compound, symmetry, functional, result
RbZn2(SeO3)2(OH), P-1, DFT (r2SCAN), mean Bader charge (Rb) 0.90 e; mean Bader charge (Zn) 1.36 e; mean Bader charge (H) 0.60 e; mean Bader charge (Se) 2.05 e; mean Bader charge (O) -1.19 e
Sn2SiS4, "P21/m, No. 11", r2SCAN+rVV10, mean Bader charge (Sn) 1.12 e; mean Bader charge (Si) 2.70 e; mean Bader charge (S) -1.23 e
Rb4GeSiS6, "Cm, No. 8", r2SCAN+rVV10, mean Bader charge (Rb) 0.83 e; mean Bader charge (Ge) 1.42 e; mean Bader charge (Si) 2.67 e; mean Bader charge (S) -1.23 e
K3Cr11S18, "C2/m, No. 12", DFT (r2SCAN), mean Bader charge (K) 0.84 e; mean Bader charge (Cr) 1.40 e; mean Bader charge (S) -0.99 e
Ba2MgPt3Sn4, "P-4m2, No. 115", DFT (r2SCAN), mean Bader charge (Ba) 1.27 e; mean Bader charge (Mg) 1.47 e; mean Bader charge (Pt) -1.34 e; mean Bader charge (Sn) 0.00 e
Li4BaAg2, P42/mnm, DFT (r2SCAN), mean Bader charge (Li) 0.85 e; mean Bader charge (Ba) 1.13 e; mean Bader charge (Ag) -2.26 e
Lu2Te3, Fddd, r2SCAN+rVV10, mean Bader charge (Lu) 1.80 e; mean Bader charge (Te) -1.20 e
Rb2CaTa2O7, "I4/mmm, No. 139", DFT (r2SCAN), mean Bader charge (Rb) 0.85 e; mean Bader charge (Ca) 1.66 e; mean Bader charge (Ta) 3.01 e; mean Bader charge (O) -1.34 e
EuPdIn, "Pnma, No. 62", DFT (r2SCAN), mean Bader charge (Eu) 1.27 e; mean Bader charge (Pd) -1.19 e; mean Bader charge (In) -0.08 e
Y2Pd9Zn, P4/mmm, DFT (r2SCAN), mean Bader charge (Y) 1.74 e; mean Bader charge (Pd) -0.45 e; mean Bader charge (Zn) 0.55 e
MgZrPdCu, "F-43m, No. 216", DFT (r2SCAN), mean Bader charge (Mg) 1.56 e; mean Bader charge (Zr) 1.53 e; mean Bader charge (Pd) -1.92 e; mean Bader charge (Cu) -1.18 e
Y2Ag2USe6, "P-1, No. 2", r2SCAN+rVV10, mean Bader charge (Ag) 0.37 e; mean Bader charge (Y) 1.96 e; mean Bader charge (U) 1.97 e; mean Bader charge (Se) -1.10 e
Na4Pd3O8, "R-3m, No. 166", DFT (r2SCAN), mean Bader charge (Na) 0.87 e; mean Bader charge (Pd) 1.46 e; mean Bader charge (O) -0.98 e
Y6CoTe2, "Amm2, No. 38", r2SCAN+rVV10, mean Bader charge (Y) 1.07 e; mean Bader charge (Co) -2.77 e; mean Bader charge (Te) -1.83 e
Ca4PtIn, C2/c, DFT (r2SCAN), mean Bader charge (Ca) 1.23 e; mean Bader charge (Pt) -2.13 e; mean Bader charge (In) -2.78 e
C10H12N4O, "P2/c, No. 13", r2SCAN+rVV10, mean Bader charge (C) 0.28 e; mean Bader charge (H) 0.24 e; mean Bader charge (O) -1.26 e; mean Bader charge (N) -1.11 e
Ca2RhZn3, R-3m, DFT (r2SCAN), mean Bader charge (Ca) 1.30 e; mean Bader charge (Rh) -1.24 e; mean Bader charge (Zn) -0.45 e
LaAuOSe, P21, r2SCAN+rVV10, mean Bader charge (La) 2.05 e; mean Bader charge (Au) -0.05 e; mean Bader charge (O) -1.35 e; mean Bader charge (Se) -0.65 e
Y5Sc3Se8, "R-3m, No. 166", DFT (r2SCAN), mean Bader charge (Y) 1.69 e; mean Bader charge (Sc) 1.56 e; mean Bader charge (Se) -1.64 e
CaAuIn, "Pnma, No. 62", DFT (r2SCAN), mean Bader charge (Ca) 1.41 e; mean Bader charge (Au) -1.47 e; mean Bader charge (In) 0.06 e
LaPd15Bi4, "P4/mmm, No. 123", DFT (r2SCAN), mean Bader charge (La) 1.47 e; mean Bader charge (Pd) -0.27 e; mean Bader charge (Bi) 0.65 e
LaCo6Ge4, "P-6m2, No. 187", DFT (r2SCAN), mean Bader charge (La) 1.44 e; mean Bader charge (Co) -0.06 e; mean Bader charge (Ge) -0.27 e
C26H20N2O2S4, "P-1, No. 2", r2SCAN+rVV10, mean Bader charge (C) 0.10 e; mean Bader charge (H) 0.05 e; mean Bader charge (O) -1.18 e; mean Bader charge (N) -1.28 e; mean Bader charge (S) 0.30 e
Eu5Cd2Sb5F, "Cmcm, No. 63", r2SCAN+rVV10, mean Bader charge (Eu) 1.37 e; mean Bader charge (Cd) 0.11 e; mean Bader charge (Sb) -1.23 e; mean Bader charge (F) -0.87 e